{"compound": "silicon carbide", "space_group": "C2/m, no. 12", "method": "DFT (LDA)", "computed energy gap between occupied and unoccupied states [eV]": 0.000}
{"compound": "ordered In0.5Ga0.25Al0.25Sb", "space_group": "P-4m2, no. 115", "method": "DFT-PBE", "computed energy gap between occupied and unoccupied states [eV]": 0.103}
{"compound": "Ga2AsN", "space_group": "P-4m2", "method": "r2SCAN+D3(BJ)", "computed energy gap between occupied and unoccupied states [eV]": 0.000}
{"compound": "Sr2FeH6", "space_group": "Fm-3m", "system": "neutral Fe interstitial, 36-atom cell", "method": "DFT-PBEsol", "remark": "doubtful: the moment doesn't fit the electron count, so bands are partly filled on this k-mesh", "computed energy gap between occupied and unoccupied states [eV]": 0.000}
{"compound": "Pb3Sn2S5", "space_group": "C2/m, no. 12", "system": "substitutional I impurity at the S site (site 2 of 3), sublattice concentration 1/15", "method": "DFT-PBEsol", "computed energy gap between occupied and unoccupied states [eV]": 0.000}
{"compound": "ZrPI", "system": "neutral vacant Zr site in a sheet, 36-atom simulation cell", "method": "PBE0@PBE", "computed energy gap between occupied and unoccupied states [eV]": 1.367}
{"compound": "potassium tetrabromopalladate(II)", "space_group": "P4/mmm, no. 123", "system": "substitutional Cl impurity at the Br site, sublattice concentration 1/16", "method": "HSEsol", "computed energy gap between occupied and unoccupied states [eV]": 2.593}
{"compound": "InGaAlAs3", "space_group": "P3m1", "system": "neutral As-on-In antisite, 24-atom cell", "method": "RPBE", "computed energy gap between occupied and unoccupied states [eV]": 0.000}
{"compound": "CdHg2SeTe2", "space_group": "P3m1, no. 156", "system": "neutral Se antisite on the Te site (next to 1 Cd and 3 Hg), 24-atom simulation cell", "method": "HSEsol", "computed energy gap between occupied and unoccupied states [eV]": 0.000}
{"compound": "Al3P2As", "space_group": "P3m1, no. 156", "system": "substitutional Ge impurity at the Al site (next to 4 P), sublattice concentration 1/12", "method": "DFT-HSE06", "computed energy gap between occupied and unoccupied states [eV]": 0.000}
{"compound": "Al2NP", "space_group": "R3m, no. 160", "system": "neutral O interstitial, biaxial ε∥ = -1.5%, (0001) plane in the ordered lattice's basis, cell size 28 atoms", "method": "DFT-PBE", "computed energy gap between occupied and unoccupied states [eV]": 0.000}
{"compound": "Ga3AlN2P2", "space_group": "Cmm2", "method": "DFT-PBEsol", "computed energy gap between occupied and unoccupied states [eV]": 0.000}
{"compound": "GaAlAsSb", "space_group": "P3m1", "system": "In substituting for Al, 1 in 9", "method": "DFT (LDA)", "computed energy gap between occupied and unoccupied states [eV]": 0.000}
{"compound": "ZnGeCSe", "space_group": "I212121, no. 24", "system": "substitutional Ga impurity at the Ge site, ε_biaxial = +3%, strain plane (100) in the ordered-cell basis, Ga doping level 25%", "method": "DFT-PBEsol", "computed energy gap between occupied and unoccupied states [eV]": 0.000}
{"compound": "NaSi2N3", "space_group": "Cm, no. 8", "system": "neutral vacant Na site, 36-atom simulation cell", "method": "PBE0", "computed energy gap between occupied and unoccupied states [eV]": 0.000}
{"compound": "ordered Mo0.5W0.5O3", "space_group": "P4mm, no. 99", "method": "DFT-PBEsol", "computed energy gap between occupied and unoccupied states [eV]": 0.153}